First-principles data

With r²SCAN, we obtain for a neutral C interstitial in Hf4ZrCN4 in I4mm (50-atom cell) a DOS near E<sub>F</sub> (about ±0.4 eV) of 0.250 states/eV per atom.